First-principles data

| crystal | system | method | remark | σ_ion (total, electron impact, 70 eV) [Å²] | σ_ion (total, electron impact, 100 eV) [Å²] | σ_ion (total, electron impact, 200 eV) [Å²] | σ_ion (total, electron impact, 500 eV) [Å²] | σ_ion (total, electron impact, 1000 eV) [Å²] |
|---|---|---|---|---|---|---|---|---|
| gaseous PtO | name: platinum monoxide | binary-encounter-Bethe (BEB) theory on Hartree-Fock orbitals with an ωB97M-V threshold | not checked against measurements; Hartree-Fock's electronic state may differ from DFT's | 7.33 | 7.29 | 6.07 | 3.73 | 2.31 |
| gaseous InMe2(OiPr) | name: isopropoxodimethylindium | binary-encounter-Bethe (BEB) theory on Hartree-Fock orbitals with an ωB97M-V threshold | not checked against measurements | 19.5 | 19.2 | 15.6 | 9.37 | 5.75 |
| gaseous AlO(OH) | name: hydroxooxoaluminium | binary-encounter-Bethe (BEB) theory on Hartree-Fock orbitals with an ωB97M-V threshold | not checked against measurements | 6.39 | 6.34 | 5.21 | 3.15 | 1.93 |
| gaseous PMe2(NCO) | name: (isocyanato)dimethylphosphine | binary-encounter-Bethe (BEB) theory on Hartree-Fock orbitals with an ωB97M-V threshold | not checked against measurements | 12.8 | 12.6 | 10.2 | 6.04 | 3.68 |
| gaseous SnF(dmamp) | name: (1-dimethylamino-2-methyl-2-propoxo)fluorotin | binary-encounter-Bethe (BEB) theory on Hartree-Fock orbitals with an ωB97M-V threshold | not checked against measurements | 22.5 | 22.3 | 18.1 | 10.9 | 6.63 |
| gaseous AsHMe2 | name: dimethylarsine | binary-encounter-Bethe (BEB) theory on Hartree-Fock orbitals with an ωB97M-V threshold | not checked against measurements | 10.3 | 9.80 | 7.47 | 4.24 | 2.53 |
| gaseous InMe2(dmae) | name: (2-dimethylaminoethoxo)dimethylindium | binary-encounter-Bethe (BEB) theory on Hartree-Fock orbitals with an ωB97M-V threshold | not checked against measurements | 23.4 | 23.2 | 18.9 | 11.4 | 6.99 |
| gaseous Ru(CO)4 | name: tetracarbonylruthenium | binary-encounter-Bethe (BEB) theory on Hartree-Fock orbitals with an ωB97M-V threshold | not checked against measurements; Hartree-Fock's electronic state may differ from DFT's | 15.0 | 15.3 | 13.1 | 8.21 | 5.11 |
| gaseous WOF | name: fluorooxotungsten | binary-encounter-Bethe (BEB) theory on Hartree-Fock orbitals with an ωB97M-V threshold | not checked against measurements; Hartree-Fock's electronic state may differ from DFT's | 6.48 | 6.60 | 5.68 | 3.58 | 2.24 |
| gaseous WFCl3 | name: trichlorofluorotungsten | binary-encounter-Bethe (BEB) theory on Hartree-Fock orbitals with an ωB97M-V threshold | not checked against measurements; Hartree-Fock's electronic state may differ from DFT's | 13.8 | 13.5 | 10.9 | 6.50 | 3.97 |
| gaseous InCl2(NC4H8) | name: dichloro(pyrrolidino)indium | binary-encounter-Bethe (BEB) theory on Hartree-Fock orbitals with an ωB97M-V threshold | not checked against measurements | 21.1 | 20.7 | 16.7 | 9.94 | 6.07 |
| gaseous GeH(CF3) | name: hydrido(trifluoromethyl)germanium | binary-encounter-Bethe (BEB) theory on Hartree-Fock orbitals with an ωB97M-V threshold | not checked against measurements | 7.49 | 7.67 | 6.62 | 4.20 | 2.63 |
| gaseous CrOCl | name: chlorooxochromium | binary-encounter-Bethe (BEB) theory on Hartree-Fock orbitals with an ωB97M-V threshold | not checked against measurements; its ionization threshold is unsure; Hartree-Fock's electronic state may differ from DFT's | 7.34 | 7.35 | 6.17 | 3.83 | 2.38 |
| gaseous ICl | name: iodine monochloride | binary-encounter-Bethe (BEB) theory on Hartree-Fock orbitals with an ωB97M-V threshold | not checked against measurements | 8.34 | 7.75 | 5.75 | 3.19 | 1.89 |
| gaseous ZrCl3(SMe) | name: trichloro(methanethiolato)zirconium | binary-encounter-Bethe (BEB) theory on Hartree-Fock orbitals with an ωB97M-V threshold | not checked against measurements; Hartree-Fock's electronic state may differ from DFT's | 18.6 | 17.9 | 13.9 | 8.04 | 4.84 |
| gaseous SeI4 | name: selenium tetraiodide | binary-encounter-Bethe (BEB) theory on Hartree-Fock orbitals with an ωB97M-V threshold | not checked against measurements | 24.3 | 22.1 | 15.9 | 8.65 | 5.08 |
| gaseous As(OMe)3 | name: trimethoxyarsine | binary-encounter-Bethe (BEB) theory on Hartree-Fock orbitals with an ωB97M-V threshold | not checked against measurements | 15.5 | 15.5 | 12.8 | 7.72 | 4.73 |
| gaseous GeH(OH)2 | name: hydridodihydroxogermanium | binary-encounter-Bethe (BEB) theory on Hartree-Fock orbitals with an ωB97M-V threshold | not checked against measurements | 6.83 | 6.81 | 5.60 | 3.38 | 2.07 |
| gaseous MnO | name: manganese monoxide | binary-encounter-Bethe (BEB) theory on Hartree-Fock orbitals with an ωB97M-V threshold | not checked against measurements; its ionization threshold is unsure; Hartree-Fock's electronic state may differ from DFT's | 4.57 | 4.60 | 3.99 | 2.59 | 1.65 |
| gaseous InMe2(NSi2H6) | name: (disilylamido)dimethylindium | binary-encounter-Bethe (BEB) theory on Hartree-Fock orbitals with an ωB97M-V threshold | not checked against measurements | 19.9 | 19.1 | 15.0 | 8.80 | 5.34 |
| gaseous ScH2(NH2) | name: amidodihydridoscandium | binary-encounter-Bethe (BEB) theory on Hartree-Fock orbitals with an ωB97M-V threshold | not checked against measurements; Hartree-Fock's electronic state may differ from DFT's | 7.49 | 7.15 | 5.57 | 3.25 | 1.97 |
| gaseous Rh(C2H4)(CO) | name: carbonyl(ethylene)rhodium | binary-encounter-Bethe (BEB) theory on Hartree-Fock orbitals with an ωB97M-V threshold | not checked against measurements; Hartree-Fock's electronic state may differ from DFT's | 13.5 | 13.3 | 11.0 | 6.67 | 4.10 |
| gaseous MoMeCl | name: chloro(methyl)molybdenum | binary-encounter-Bethe (BEB) theory on Hartree-Fock orbitals with an ωB97M-V threshold | not checked against measurements; Hartree-Fock's electronic state may differ from DFT's | 11.6 | 11.2 | 8.75 | 5.08 | 3.07 |
| gaseous FeI(CO)4 | name: tetracarbonyliodoiron | binary-encounter-Bethe (BEB) theory on Hartree-Fock orbitals with an ωB97M-V threshold | not checked against measurements; Hartree-Fock's electronic state may differ from DFT's | 16.9 | 17.0 | 14.4 | 8.99 | 5.61 |
| gaseous Rh(hfac) | name: (hexafluoroacetylacetonato)rhodium | binary-encounter-Bethe (BEB) theory on Hartree-Fock orbitals with an ωB97M-V threshold | not checked against measurements; Hartree-Fock's electronic state may differ from DFT's; a ground state's spin is unsure | 19.3 | 20.4 | 18.4 | 12.0 | 7.57 |
| gaseous TiCpCl3 | name: trichloro(cyclopentadienyl)titanium | binary-encounter-Bethe (BEB) theory on Hartree-Fock orbitals with an ωB97M-V threshold | not checked against measurements; Hartree-Fock's electronic state may differ from DFT's | 22.0 | 21.4 | 17.0 | 9.93 | 6.02 |
| gaseous InMe2(O2CH) | name: (formato)dimethylindium | binary-encounter-Bethe (BEB) theory on Hartree-Fock orbitals with an ωB97M-V threshold | not checked against measurements | 13.7 | 13.8 | 11.5 | 7.13 | 4.43 |
| gaseous Pt(CO)2(SMe2) | name: dicarbonyl(dimethyl sulfide)platinum | binary-encounter-Bethe (BEB) theory on Hartree-Fock orbitals with an ωB97M-V threshold | not checked against measurements; Hartree-Fock's electronic state may differ from DFT's | 20.2 | 20.0 | 16.3 | 9.81 | 6.01 |
| gaseous ZnCl(NSi2H6) | name: chloro(disilylamido)zinc | binary-encounter-Bethe (BEB) theory on Hartree-Fock orbitals with an ωB97M-V threshold | not checked against measurements | 15.1 | 14.6 | 11.6 | 6.93 | 4.28 |
| gaseous SiH2(OH2) | name: aquadihydridosilicon | binary-encounter-Bethe (BEB) theory on Hartree-Fock orbitals with an ωB97M-V threshold | not checked against measurements | 7.19 | 6.71 | 5.06 | 2.88 | 1.73 |
| gaseous SnMe2(CF3) | name: dimethyl(trifluoromethyl)tin | binary-encounter-Bethe (BEB) theory on Hartree-Fock orbitals with an ωB97M-V threshold | not checked against measurements | 13.2 | 13.2 | 11.0 | 6.74 | 4.17 |
| gaseous As(SH) | name: (sulfanyl)arsenic | binary-encounter-Bethe (BEB) theory on Hartree-Fock orbitals with an ωB97M-V threshold | not checked against measurements | 8.07 | 7.41 | 5.40 | 2.96 | 1.75 |